DFT results

- an extra Cl atom in amorphous TiSi, in one cell, at the highest saddle of the easiest endless path, with nearby atoms Ti 2.22, Ti 2.43, Si 2.53, Ti 2.75 Å away, without zero-point energy: DFT-r2SCAN (remark: not checked against measurements; a saddle's energy may be too low, if the glass itself settled; a most stable site has a host atom moved to another place, and a lower one may have been missed; an unconverged hop may be higher; for H in metallic glasses such barriers are mostly above the measured ones; a learned potential made the glass) diffusion barrier 2.37 eV
- an extra H atom in amorphous W36Si14N50, mean over cells, without zero-point energy: PBEsol on rescaled r²SCAN geometries (remark: not checked against measurements; a site's energy may be too low, if the glass itself settled; for H in metallic glasses such barriers are mostly above the measured ones; a learned potential made the glass) diffusion barrier 1.62 eV
- added argon atom in amorphous WSi2, in one cell, at the highest saddle of the easiest endless path, with nearby atoms W 2.59, Si 2.61, Si 2.62, Si 2.65, Si 2.70, W 3.21, W 3.32 Å away, without zero-point energy: DFT-r2SCAN (remark: not checked against measurements; a site's energy may be too low, if the glass itself settled; a most stable site has a host atom moved to another place, and a lower one may have been missed; for H in metallic glasses such barriers are mostly above the measured ones; a learned potential made the glass) diffusion barrier 4.75 eV
- added argon atom in amorphous TiSi, mean across simulation boxes, uncorrected for zero-point motion: DFT-r2SCAN (remark: not checked against measurements; a site's energy may be too low, if the glass itself settled; a most stable site has a host atom moved to another place, and a lower one may have been missed; the chain of hops may not join up in DFT; for H in metallic glasses such barriers are mostly above the measured ones; a learned potential made the glass) diffusion barrier 3.20 eV
- added chlorine atom in amorphous Ti42C17N41, mean across simulation boxes, uncorrected for zero-point motion: RPBE on rescaled r²SCAN geometries (remark: not checked against measurements; the glass itself settled at a saddle, which makes this unsure; a site's energy may be too low, if the glass itself settled; a most stable site has a host atom moved to another place, and a lower one may have been missed; an unconverged hop may be higher; leaves out a cell with no converged saddle; for H in metallic glasses such barriers are mostly above the measured ones; a learned potential made the glass) diffusion barrier 3.99 eV
- an extra B atom in amorphous Ti60Ni40, mean over cells, without zero-point energy: RPBE on rescaled r²SCAN geometries (remark: not checked against measurements; a site's energy may be too low, if the glass itself settled; a most stable site has a host atom moved to another place, and a lower one may have been missed; the chain of hops may not join up in DFT; a learned potential made the glass) diffusion barrier 1.59 eV
- added argon atom in amorphous Ta2N, in one cell, at the highest saddle of the easiest endless path, with nearby atoms Ta 2.38, Ta 2.41, Ta 2.42, N 2.52, Ta 2.56, N 2.58, N 2.73 Å away, without zero-point energy: PBEsol on rescaled r²SCAN geometries (remark: not checked against measurements; the glass itself settled at a site, which makes this unsure; the chain of hops may not join up in DFT; for H in metallic glasses such barriers are mostly above the measured ones; a learned potential made the glass) diffusion barrier 5.30 eV
- added boron atom in amorphous WSi2, single periodic cell, highest barrier point of the easiest cell-spanning diffusion path, surrounded by Si at 1.96 Å and three W at 2.08, 2.13, 2.18 Å, static energies without ZPE: PBEsol on rescaled r²SCAN geometries (remark: not checked against measurements; the glass itself settled at a site, which makes this unsure; a site's energy may be too low, if the glass itself settled; a most stable site has a host atom moved to another place, and a lower one may have been missed; for H in metallic glasses such barriers are mostly above the measured ones; a learned potential made the glass) diffusion barrier 2.42 eV
- added sulfur atom in amorphous Ti35Si22N43, in one cell, at the highest saddle of the easiest endless path, with nearby atoms Ti 2.26, Ti 2.28, Ti 2.33, Ti 2.33, N 2.38, Ti 2.38 Å away, without zero-point energy: PBEsol on rescaled r²SCAN geometries (remark: not checked against measurements; a site's energy may be too low, if the glass itself settled; a most stable site has a host atom moved to another place, and a lower one may have been missed; for H in metallic glasses such barriers are mostly above the measured ones; a learned potential made the glass) diffusion barrier 3.63 eV